Simulation summary

Formula  Symmetry  Case  Functional  Result
Au2RuCl6  C2/c  -  r2SCAN+rVV10  mean Bader atomic volume of gold 25.2 Å3; mean Bader atomic volume of ruthenium 12.6 Å3; mean Bader atomic volume of chlorine 25.6 Å3
Cs2FeSe2  Ibam  -  r2SCAN+rVV10  T_MF 966 K; Curie–Weiss temperature 966 K; energy span of the magnon dispersion 189 meV
Bi4O13Si3Sr  P6_3  -  r²SCAN  B/G ratio 1.60; longitudinal acoustic velocity 4.53 km/s; speed of sound (transverse waves) 2.65 km/s; Debye-averaged speed of sound 2.94 km/s; characteristic Debye temperature Θ 363 K; amorphous limit of the lattice thermal conductivity 0.94 W m⁻¹ K⁻¹
C7H11MnN5O7  P-1  -  r2SCAN+rVV10  E_above_hull 108 meV atom⁻¹; cohesive energy 4.78 eV atom⁻¹; D_calc 1.90 g/cm3
Ga3Ni2Ru  P4/mmm  -  r²SCAN  D(E_F) 0.34 per eV per atom
CuGa3Y2  P3m1  -  r²SCAN  ε_2 at 3 eV excluding the intraband (Drude) term 12; ε_2 at 5 eV excluding the intraband (Drude) term 9.8
WPO5  P212121  -  r2SCAN+U  hydrostatic pressure coefficient of the energy gap 62.3 meV/GPa; calculated volumetric deformation potential of the energy gap -3.46 eV; calculated slope of the minimum direct gap vs. ln(V/V_0) -3.30 eV; logarithmic volume derivative of the magnetic moment 0.33; K 55.6 GPa
Na2S2O6·2H2O  Pnma  -  r²SCAN  conduction-band effective mass along b 1.2 m0; electron m* (∥ a) 1.9 m0; electron mass parallel to the c-axis 4.9 m0
KNiPO4  R-3  -  r2SCAN+U  electron density-of-states effective mass 28 m0; N_c at 300 K 3.8e+21 per cm³; E(next same-spin CB) − E(lowest CB) 0.00 eV; hole effective mass m_h* 4.5 m0; density-of-states mass m_d* for holes 8.8 m0; N_v at 300 K 6.5e+20 per cm³
C2Cs2Pt  P-3m1  -  r²SCAN  shortest C–C bond length 1.27 Å; first-neighbor distance r(Pt–C) 1.97 Å; first-neighbor distance r(Cs–C) 3.33 Å
K3Rb3S4Te2  P-62m  -  r2SCAN+rVV10  electron density-of-states effective mass 2.7 m0; N_c at 300 K 1.1e+20 per cm³; ΔE to next CB 0.71 eV; hole effective mass m_h* 1.6 m0; density-of-states mass m_d* for holes 4.0 m0; N_v at 300 K 2e+20 per cm³
C8H13NO6  P2_1  -  r2SCAN+rVV10  B/G ratio 2.26; longitudinal acoustic velocity 3.96 km/s; speed of sound (transverse waves) 2.09 km/s; Debye-averaged speed of sound 2.33 km/s; characteristic Debye temperature Θ 351 K; amorphous limit of the lattice thermal conductivity 1.2 W m⁻¹ K⁻¹
PbPd2Sm2  P4/mbm  -  r²SCAN  average QTAIM charge of Sm 1.52 e; average QTAIM charge of Pd -1.18 e; average QTAIM charge of Pb -0.69 e
Fr2AgSbI6  Fm-3m  -  r2SCAN+rVV10  E_above_hull 11 meV atom⁻¹; D_calc 5.62 g/cm3; SOC-corrected formation energy -0.921 eV atom⁻¹
Li3Mg5PbSb3  R3m  -  r2SCAN shifted to the HSE06 gap+SOC  refractive index in the long-wavelength limit 3.21; ion-clamped dielectric constant 10.3; real part of the complex refractive index at 589 nm 3.94; long-wavelength Δn 0.105; birefringence value (Δn) at λ = 589 nm 0.096; threshold energy for direct absorption of 1 per micrometer 1.16 eV
Hf3Pd2Zn4  C2/m  -  r²SCAN  real part of the dielectric function at 633 nm -3.1; ε_2 at 633 nm 23
Br6Rb2Se  Fm-3m  -  HSE06  calculated band gap 2.34 eV
CeRu4Sn6  I-42m  119Sn Mössbauer resonance  r²SCAN  mean isomer shift δ with respect to CaSnO3 or SnO2 1.88 mm/s
Ga3In2Sn  C2/c  -  r²SCAN  ε_2 at 3 eV excluding the intraband (Drude) term 6.6; ε_2 at 5 eV excluding the intraband (Drude) term 1.3
CrMn2O9Pb2  P-1  -  r2SCAN+U  3d orbital population per Cr atom (occupied states) 3.9; centre of gravity of the occupied Cr 3d states with respect to the top of the valence band -4.48 eV; 2p orbital population per O atom (occupied states) 4.8; centre of gravity of the occupied O 2p states with respect to the top of the valence band -3.08 eV
C14H10CuN4O6S2  P-1  -  r2SCAN+rVV10 shifted to the HSE06 gap  refractive index in the long-wavelength limit 1.79; ion-clamped dielectric constant 3.22; real part of the complex refractive index at 589 nm 1.84; long-wavelength Δn 0.448; birefringence value (Δn) at λ = 589 nm 0.489; constringence 24
V2FeRu  P4/mmm  -  r²SCAN  ΔH_f -0.19 eV atom⁻¹
ClCuF4  P2/c  -  r2SCAN+rVV10  average QTAIM charge of Cu 1.69 e; average QTAIM charge of Cl 0.51 e; average QTAIM charge of F -0.55 e
CuNiSc6  I4/mmm  -  r²SCAN  Drude plasma energy ħΩ_p 2.38 eV; RMS Fermi velocity 2.43 ×10⁵ m/s; bulk resistivity × electron mean free path 23.5 ×10⁻¹⁶ Ω m²; minimum plasma frequency 1.04 eV; max. plasma freq. 2.83 eV; resistivity × MFP along the best axis 17.2 ×10⁻¹⁶ Ω m²